Computed values

Q: What does r²SCAN+rVV10 give for RbErO₂ (101̄1) on top of MgGeP₂ (110)?
A: The work of separation is 1.13 J/m², the shortest distance across is 1.91 Å and the interface dipole is -4.53 eV.

Q: What does r²SCAN+rVV10 give for I-42d CuGaS2(110) on Fd-3m Si(110)?
A: The work of separation is 2.15 J/m², the shortest distance across is 2.23 Å and the interface dipole is -0.189 eV.

Task: estimate the r²SCAN+rVV10 result for Na₂O (110) on top of BeTe (110).
Answer: work of separation 1.83 J/m², shortest distance across 1.49 Å and interface dipole -3.26 eV

Q: What does r²SCAN+rVV10 give for Ti₃Se₄ (112̄0) on top of TaO₂ (110)?
A: The work of separation is 0.704 J/m², the shortest distance across is 1.95 Å and the contact potential is 0.335 eV.

Task: estimate the r²SCAN+rVV10 result for Pbcn V2C(010) on Im-3m Mo(110).
Answer: work of separation 4.98 J/m², shortest distance across 2.03 Å and contact potential -1.12 eV

Task: estimate the r²SCAN+rVV10 result for a film of Cr (110) on C-terminated tungsten carbide-structured WC (0001).
Answer: work of separation 7.33 J/m², work of adhesion (at most twice the metal's surface energy) 6.27 J/m², contact angle 0 degrees and spacing 1.29 Å

Task: estimate the r²SCAN+rVV10 result for Ca₃BiN (100) on top of BaNiO₃ (112̄0).
Answer: work of separation 1.71 J/m², shortest distance across 1.38 Å and interface dipole -2.02 eV

Q: What does r²SCAN+rVV10 give for MnTiO₃ (011̄2) on top of Ge₂ON₂ (110)?
A: The work of separation is 2.32 J/m², the shortest distance across is 1.78 Å and the interface dipole is -0.599 eV.

Q: What does r²SCAN+rVV10 give for LiNbO₂ (0001) on top of SrS (100)?
A: The work of separation is 0.881 J/m², the shortest distance across is 2.27 Å and the interface dipole is -1.03 eV.

Q: What does r²SCAN+rVV10 give for Ba₂NF (0001) on top of GdTaO₄ (010)?
A: The work of separation is 1.11 J/m², the shortest distance across is 2.24 Å and the interface dipole is -1.28 eV.

Task: estimate the r²SCAN+rVV10 result for K₃Sb (101̄0) on top of CuInS₂ (101).
Answer: work of separation 0.893 J/m², shortest distance across 2.82 Å and interface dipole -2.94 eV

Q: What does r²SCAN+rVV10 give for Mo₅Si₃ (101) on top of monoclinic MoO₂ (010), fit 3?
A: The work of separation is 2.40 J/m², the shortest distance across is 1.70 Å and the contact potential is -1.80 eV.